GaAlN2 (R3m), (11-20) surface by r2SCAN -> ionization energy 5.81 eV
AuAgI2 (Cc, No. 9) by r2SCAN -> shear modulus 5 GPa, Young's modulus 12 GPa
Os2MgO6 (P4_2/mnm, No. 136) by HSE06 -> theoretical least direct gap 1.54 eV
Ba3BiN (P63/mmc) by r2SCAN+rVV10 -> volume 33.5 Å³ per atom
CuC2H6SeCl(11-1) surface (P2_1/c, No. 14) by r2SCAN+rVV10 -> surface energy 0.19 J/m²
Li4HgP2 (Cc) by HSE06 -> theoretical band gap 1.54 eV
Pd3Ca6SrO12 (P2/c, No. 13) by r2SCAN -> density 4.92 g/cm³, energy above competing phases 26 meV/atom, cohesive energy 5.03 eV/atom
ordered PtSe1.5S0.5 (P-3m1, No. 164) by HSE06 -> theoretical band gap 0.32 eV
AlLa2Br3(0001) surface (P-3m1, No. 164) by r2SCAN -> work function 3.49 eV
zircon-type NbBO4, temperature: 300 by HSE06 -> lattice thermal conductivity in its best direction at 300 K by the Boltzmann equation in HSE06 49.60 W/(m K), mean lattice thermal conductivity with one isotope of each element at 300 K by the Boltzmann equation in HSE06 40.75 W/(m K), share of the heat-carrying phonons' scattering that is by four-phonon collisions at 300 K by the Boltzmann equation in HSE06 2.4 %, free path beyond which half of the heat is carried at 300 K by the Boltzmann equation in HSE06 110.1 nm, lattice thermal conductivity along a at 300 K by the Boltzmann equation in HSE06 36.03 W/(m K), lattice thermal conductivity along b at 300 K by the Boltzmann equation in HSE06 36.03 W/(m K)
Zr3YKCs8As8 (C2, No. 5) by r2SCAN -> volume 40.1 Å³ per atom
h-WO3 (P6_3/mcm, No. 193) by r2SCAN -> electronic permittivity 5.04, lowest optical vibration at Γ -146 cm⁻¹, highest vibration at Γ, with the longitudinal shift 1057 cm⁻¹; vs experiment: WO3 (P21/c): electronic permittivity 5 (300 K)